{"compound": "Y6Si2AsTe3", "space_group": "P-1", "system": "neutral point defect V(Te) (site 2 of 2), 36-atom cell", "method": "MS0", "density of electronic states g(E) within roughly 0.4 eV on either side of the Fermi level [states/eV per atom]": 0.276}
{"compound": "In8P2SnAs5", "space_group": "P2", "system": "far pair", "method": "r²SCAN", "lattice constant a [Å]": 8.545, "cell length b [Å]": 12.44, "unit cell dimension c [Å]": 8.603, "minimum Sn–Sn separation [Å]": 7.539}
{"compound": "Ti2SnO6", "space_group": "P-31m", "system": "(10-10) facet, 13.0 Å film", "method": "HSE", "IP [eV]": 7.58}
{"compound": "MgZn5S3Te3", "space_group": "P3m1", "system": "neutral point defect V(Zn) (site 2 of 5), 36-atom cell", "method": "r2SCAN+D4", "theoretical gap between the highest occupied and lowest unoccupied levels [eV]": 0.000}
{"compound": "Ca2Pd4ZnSb3", "space_group": "P-4m2", "system": "neutral point defect V(Sb) (4-fold site), 30-atom cell", "method": "SCAN+rVV10", "density of electronic states g(E) within roughly 0.4 eV on either side of the Fermi level [states/eV per atom]": 0.489}
{"compound": "Ca2HfZrSb4", "space_group": "P2/m", "method": "GGA-PBEsol", "density of electronic states g(E) within roughly 0.4 eV on either side of the Fermi level [states/eV per atom]": 0.276}
{"compound": "VMo2CrN4", "space_group": "P3m1", "method": "MACE-MPA-0 (machine-learned potential)", "elastic constant C44 [GPa]": 150.1, "VRH Poisson's ratio": 0.303, "polycrystalline longitudinal elastic wave velocity vl [km/s]": 8.581, "polycrystalline shear wave velocity [km/s]": 4.564, "Debye temperature from elastic wave velocities [K]": 721.2}
{"compound": "LaHfAs2", "space_group": "R-3m", "system": "(10-10) facet, 9.2 Å film", "method": "GGA-PBEsol", "work function [eV]": 3.68}
{"compound": "Rh6NiAl5", "space_group": "Cmmm", "system": "(010) facet, 6.3 Å film", "method": "GGA-PBEsol", "mean NN distance [Å]": 2.519, "film thickness t from the outermost nuclear positions [Å]": 4.349, "shortest nearest-neighbor distance [Å]": 2.492}
{"compound": "BaIrNiSi2", "space_group": "I-4m2", "system": "point defect Pt(Ni), 1 in 5", "method": "LDA", "remark": "doubtful: it includes the strain energy of another functional's geometry", "energy of substitution [eV]": -0.75}
{"compound": "MnAl2", "space_group": "Fddd", "system": "point defect Si(Al), 25% Si", "method": "v2-sregTM", "remark": "doubtful: the cells may differ in a second way, such as a distortion that only some of them made, so their differences needn't come from the stated change", "density of electronic states g(E) within roughly 0.4 eV on either side of the Fermi level [states/eV per atom]": 0.483, "spin polarisation in the vicinity of the Fermi level [%]": -12.06, "net magnetic moment of the simulation cell (spin only) [μ_B]": 3.282, "maximum spin magnetic moment on a single atom [μ_B]": 1.874}
{"compound": "PdAu4In2", "space_group": "Cmmm", "system": "neutral Au vacancy (site 1 of 2), 28-atom cell, from the pure elements", "method": "r²SCAN", "E_form [eV]": 0.63}
{"compound": "CsZnInP2", "space_group": "C2/m", "system": "(010) surface, 8.3 Å film", "method": "HSE", "E_surf [J/m²]": 0.46}
{"compound": "BaAg2In2", "space_group": "P4/nmm", "method": "GGA-PBEsol", "volume [Å3/atom]": 26.0}
{"compound": "BeHgPb2S4", "space_group": "P-42m", "method": "r²SCAN", "absorption edge at α = 10 μm⁻¹ [eV]": 1.801, "optical reflectance for 589 nm light [%]": 30.36, "refractive index at a wavelength of 589 nm": 3.140, "extinction coefficient k at 589 nm": 0.946, "refractive index at a wavelength of 193 nm": 1.437, "extinction coefficient k at 193 nm": 1.569}
{"compound": "Cr4Ru8BeSn3", "space_group": "Pm-3m", "method": "GGA-PBEsol", "remark": "not the ground state", "density of electronic states g(E) within roughly 0.4 eV on either side of the Fermi level [states/eV per atom]": 0.720, "spin polarisation in the vicinity of the Fermi level [%]": 77.86, "maximum spin magnetic moment on a single atom [μ_B]": 2.395, "magnetocrystalline anisotropy energy E_MCA (positive favors an easy axis) [meV/atom]": 0.000, "E_MCA/V (easy axis positive) [MJ/m³]": 0.000, "orbital magnetic moment of the most magnetic element [μ_B]": 0.004}